Computed values

Within r2SCAN on r2SCAN+rVV10 geometries, a free-standing (112) film of 8 cation layers cut from tetragonal (P42/nmc) HfO2 (indexed on a 3.6 × 3.6 × 5.2 Å cell, with 1 HCl taken up on each face per 36 Å² cell) (remark: not checked against measurements; it may have no barrier to the lower form; sensitive to the arrangement of H; only metastable) is found to have a vacuum-level difference ΔE_vac between the two sides (absolute value) of 0.01 eV. Tricarbonyl(trimethylenemethane)ruthenium adsorbed on a full inhibitor layer of pyridine (bound by pyridine → pyridine*; 2.5 per nm²), less one molecule per cell, on bare Ru(0001) (1.57 nm² cell, gas at 10 Pa) was studied in transition-state theory on r2SCAN+rVV10 (remark: not checked against measurements; with estimated vibrations), where its base-10 logarithm of the equilibrium fractional coverage of the intact adsorbate at 250 °C, without reactions equals 0.0. Within ωB97M-V/SMD//B3LYP-D4, the second saddle point on the path by which HF and H₃O⁺ together cleave the V–O bond of the V₂O₅ model compound VO(OH)₂-OVO(OH)₂ in water (3 further explicit waters, etchant at 1 mol/L, its parts already together, a path on which the metal first binds the new group; at this point: H transfer) is found to have a V-O Wiberg bond order (bond to the leaving group) of 0.38, an IAO partial charge of the central V of 1.48 e and a partial charge on the leaving oxygen from intrinsic atomic orbital analysis of -0.75 e. the surface step H₂* + I* → HI* + H* over Si-terminated Mo₃Si(110) was studied in RPBE//rev-vdW-DF2 (remark: the top lies below the separated reactants or products), where its activation barrier with respect to the separately adsorbed reactants equals 1.11 eV. the gas-phase reaction SiF3(O2CH) → SiHF3 + CO2 was studied in PBE0-D3(BJ) (remark: not checked against measurements), where its ΔH‡ (298 K), one step equals 218.5 kJ mol⁻¹ and its single-step entropy of activation, ΔS‡, at 298 K and 1 bar equals -10 J/(mol K). The reaction N-H* + HfCp2Me2 → N-Hf(C5H5)2Me* + CH4 (HfCp2Me2 = bis(cyclopentadienyl)dimethylhafnium) on amorphous Si₃N₄ film surface with NH₂ and NH site densities of 4.3 and 4.3 nm⁻², respectively (surface cell area 1.16 nm²) was studied in r2SCAN+rVV10 (remark: one patch of a glass that a learned potential made; the slab has a lower form), where its dTS(H–C) of the bond formed in the reaction equals 1.43 Å, its dTS(Hf–N) of the bond formed in the reaction equals 2.30 Å, its N–H separation at the saddle point for the bond that breaks equals 1.29 Å, its Hf–C separation at the saddle point for the bond that breaks equals 2.62 Å, its lower bound on ν_imag of the transition state equals 1232 cm^-1 and its ΔE_ZPE of the transition state with respect to the isolated reactants equals 0.01 eV. The reaction [C5H7O2]* + Mo(cht)(CO)3 → [C5H7O2]Mo(cht)(CO)2* + CO (Mo(cht)(CO)3 = tricarbonyl(cycloheptatriene)molybdenum) at a full inhibitor layer of acetylacetone (enol) (bound by Hacac + OH* → C5H7O2* + H2O; 3.6 per nm²), less one molecule per cell, on non-crystalline Al₂O₃ with 7.2 surface OH groups per square nanometer (1.11 nm² periodic slab, gas held at 10 Pa) was studied in transition-state theory on optB88-vdW//r2SCAN+rVV10 (remark: not checked against measurements; a lower path may exist; from a constrained structure, not a true saddle; one patch of a glass that a learned potential made; the slab has a lower form; the top may be a constrained point on the way into the layer; with estimated vibrations), where its log10 of the net turnover frequency in s⁻¹ at 150 °C, neglecting competing reactions equals -25.0, its log10 of the net turnover frequency in s⁻¹ at 250 °C, neglecting competing reactions equals -20.7 and its log10 of the net turnover frequency in s⁻¹ at 350 °C, neglecting competing reactions equals -17.7. The reaction La* + 3 F* + 3 SiI4(g) → La vacancy + LaI3(g) + 3 SiFI3(g) at a top La atom (originally bonded to 9 F) on (0001)-oriented LaF₃ surface (1.33 nm² supercell) was studied in rev-vdW-DF2//r2SCAN+rVV10 (remark: r2SCAN+rVV10 missed its lab check on which materials etch), where its overall reaction energy per atom removed equals 4.35 eV. CH₃F-adsorbed hydroxylated m-ZrO₂ (-111) surface, 4.5 bridging OH groups/nm² (coverage 0.75 × 10¹⁴ cm⁻², molecular state) was studied in r2SCAN+rVV10, where its E_def,surf equals 0.06 eV, its distortion energy of the adsorbate, E_dist,ads equals 0.02 eV, its adsorbate-surface interaction energy E_int at the adsorbed geometry equals -0.72 eV, its E_ads,nl (nonlocal dispersion part of the adsorption energy) equals -0.18 eV, its adsorption-induced change in zero-point energy equals 0.04 eV and its maximum harmonic frequency of the adsorbate equals 3164 cm^-1. Si–O bond cleavage in the low-k organosilicate cluster model Si(CH₃)₃–OSiH₃ by HF₂⁻ with NH₄⁺ in aqueous solution (3 extra explicit H2O, [preassociated etchant] = 1 M, direct route, no adduct) was studied in ωB97M-V/SMD//B3LYP-D4 (remark: this method missed its lab check), where its activation free energy at 25 °C (largest rise from the reactants or any earlier minimum) equals 73.5 kJ mol⁻¹ and its log10 of the Eyring rate constant per bond (s⁻¹) at 25 °C and 1 M preassociated etchant equals -0.1. Within r2SCAN-D4//ωB97X-D3(BJ), the gas-phase dissociative ionization e⁻ + FeCp(SiH3)(CO)2 → Fe(SiH3)(CO)2⁺ + Cp + 2 e⁻ (remark: not checked against measurements; the double hybrid and the other functionals disagree) is found to have an Eth (thermochemical, 0 K) of 11.95 eV. Within scalar-relativistic MP2, an isolated pair of neutral Y and Ta atoms (lowest electronic state found, relative to the separate atoms) (remark: not checked against measurements) is found to have an interatomic potential at 0.4 Å of 6596.6 eV, an interatomic potential at 0.45 Å of 4646.1 eV, an interatomic potential at 0.5 Å of 3296.3 eV, an interatomic potential at 0.6 Å of 1718.6 eV, an interatomic potential at 0.7 Å of 972.3 eV and an interatomic potential at 0.8 Å of 580.8 eV. Within HSE06 on r2SCAN+rVV10 geometries, tetragonal (P42/nmc) Hf₀.₅Zr₀.₅O₂ co-doped with Gd on 6.25% and Ge on 3.12% of the cation sites, with compensating vacancies on 1.56% of the O sites (relaxed lattice parameters and positions (zero stress), one Zr₁₅Hf₁₄Gd₂GeO₆₃ SQS, no configurational averaging) (remark: not checked against measurements; 4f levels left out) is found to have a highest occupied level relative to that of the polar Pca2_1 phase, aligned at the anions of -0.16 eV and an anion-aligned conduction band edge, with the polar Pca21 phase's conduction band edge as zero of 0.42 eV. orthorhombic Ni₃Y₂Si₅ (space group Ibam) (r2SCAN-relaxed structure, c < a < b) was studied in DFT (r2SCAN), where its ⟨vF⟩ equals 5.51 ×10⁵ m/s. a rutile TiO₂ supercell (8 formula units) with 4 Te substituting for Ti (one special quasirandom structure, stress-free, space group P1) was studied in r2SCAN+rVV10 (remark: not checked against measurements; functionals give different forms of the rutile cell), where its fractional contribution of oxygen to the valence band edge equals 0.67, its fractional contribution of tellurium to the valence band edge equals 0.23, its fractional contribution of titanium to the valence band edge equals 0.10, its fractional contribution of titanium to the conduction band edge equals 0.85, its fractional contribution of oxygen to the conduction band edge equals 0.10 and its fractional contribution of tellurium to the conduction band edge equals 0.05. Within hybrid DFT (HSE06), Os on the Ga site (OsGa) in monoclinic ZnGaInO₄ (space group P2/m) (Ga and Zn ordered in rows, charge +2, spin 1/2, about Cs symmetry, nucleus: In with 6 O at 2.15 to 2.28 Å, 3.72 Å from the atom with the most spin) is found to have an e²Qq/h of ¹¹⁵In of 202 MHz, an electric field gradient asymmetry parameter of 0.51 and a Voronoi spin population of the atom of 0.000 electrons. SiH3CH2CHCH2 adsorbed on Ni/Si-terminated NiSi(010) (axes b < a < c) was studied in RPBE//rev-vdW-DF2 (remark: the same calculation in rev-vdW-DF2 missed its lab check), where its surface binding energy of the adsorbate, Eb (negative if bound) equals -1.39 eV and its formation energy referenced to gas-phase CH₄, SiH₄ and H₂ equals 1.98 eV. Within r2SCAN+rVV10, the band of the twist of CH2 bonded to C and Si (mixed with the rock of CH3 bonded to C; the higher in wavenumber of 2 such; one mode per cell) at the reacting site after the step O-H* + Si(nPr)Cl3 → O-Si(nPr)Cl2* + HCl on α-cristobalite SiO₂(101) surface with 4.9 single silanol groups per nm² (1.6 nm² surface cell) (remark: not checked against measurements; the product may have lower forms) is found to have an IIR per cell (E ⊥ surface) of 0.4 km/mol. Si-doped GaN (P63mc, 1.39% of N sites substituted, 6.1×10²⁰ cm⁻³) (periodically repeated neutral dopants, lattice constants fixed at the undoped r2SCAN values, no SOC) was studied in TASK on r2SCAN geometries (remark: not checked against measurements), where its theoretical mean in-gap impurity-band position ⟨EIB⟩ − E_VBM (minority spin) equals 1.03 eV, its theoretical E_min − EV for the minority-spin impurity band in the band gap equals 0.80 eV, its theoretical minority-spin in-gap impurity band maximum above the valence band edge equals 1.19 eV, its fractional occupancy of the in-gap impurity band in the minority-spin channel equals 67 %, its Si-projected weight of the in-gap impurity band (minority spin) equals 22 % and its contribution of the atoms neighboring Si to the minority-spin in-gap impurity band equals 27 %. Within r2SCAN ΔSCF on HSE06 geometries, an O atom (bonded to 2 Si at 1.62 Å with an angle of 153°; 5.3 Å into the amorphous SiO2 from the interface) in a stack of nitrided SiO2 on Si0.75Ge0.25(110) strained to Si (remark: atoms' shifts narrowly missed their lab check; one small model of the interface) is found to have an EB − ⟨EB⟩ for O 1s (average taken inside the amorphous SiO₂) of 0.02 eV. an isolated neutral C–Al atom pair (lowest state identified, atoms colliding head-on, vs. initial relative kinetic energy) was studied in scalar-relativistic LDA (remark: not checked against measurements), where its turning-point distance for a collision energy of 1 eV equals 1.370 Å, its turning-point distance for a collision energy of 3 eV equals 1.306 Å, its turning-point distance for a collision energy of 10 eV equals 1.157 Å, its turning-point distance for a collision energy of 30 eV equals 0.926 Å, its turning-point distance for a collision energy of 100 eV equals 0.652 Å and its turning-point distance for a collision energy of 300 eV equals 0.456 Å. the gas-phase dissociative electron attachment e⁻ + Si(iBu)F3 → Si(iBu)F2⁻ + F was studied in ωB97M-V//ωB97X-D3(BJ) (remark: not checked against measurements), where its Eth (thermochemical, 0 K) equals 5.28 eV. Ni_4 cluster on 1L-MoSe₂ (most stable cluster geometry obtained, surface reaction not included) was studied in rev-vdW-DF2 (remark: the same calculation in r2SCAN+rVV10 missed its lab check; rests on an intact structure that is metastable against reacting with the surface), where its island binding energy per atom with respect to well-separated adatoms (> 0 if bound) equals 0.10 eV, its single-atom removal energy, referenced to an isolated adatom on the surface equals 0.30 eV, its energy per metal atom referenced to the bulk phase of the metal equals 1.76 eV and its fragmentation energy into adsorbed clusters of 2 and 2 atoms equals 0.66 eV. the aqueous half-reaction [Sn(OH)3(H2O)3]⁺ + 2 H⁺ + 2 e⁻ ⇌ [Sn(OH)(H2O)3]⁺ + 2 H2O was studied in PBE0-D3(BJ)/SMD//B3LYP-D4 with no outer waters (remark: the same calculation in ωB97M-V/SMD missed its lab check; the method's mean absolute error on like measurements is 0.38 V), where its standard reduction potential vs. SHE equals 0.44 V.